Calculated properties

When thermal atomic layer deposition of CoSi2 on the Co/Si-terminated CoSi2(110) surface with CoCl2(tmeda), SiH4 and H2 dosed in that order (doses: 10 Pa for 2 s then 100 Pa for 10 s then 100 Pa for 10 s, with 5 s purges, tmeda: tetramethylethylenediamine) is calculated with a mean-field microkinetic model on r2SCAN+rVV10//rev-vdW-DF2 (worse than guessing on published processes) (remark: this model missed its lab check; growth from the precursor alone may be false; the model has no sink for the precursor's carbon, so any that stays limits growth; some by-products' volatility is assumed; saturation is unsure, as dense layers rebuild the surface), the ALD window lower temperature limit, 50–400 °C scan is 400 °C.

We ran a mean-field microkinetic model on optB88-vdW//rev-vdW-DF2 (worse than guessing on published processes) on thermal ALD of Rh on Rh(100) from [RhCl(PF3)2]2, then Si2H6 (doses: 10 Pa for 2 s then 100 Pa for 10 s, with 5 s purges) (remark: this model missed its lab check; some by-products' volatility is assumed) and found that its ALD window lower temperature limit, 50–400 °C scan is 375 °C and its maximum ALD window temperature in a 50–400 °C scan is 400 °C.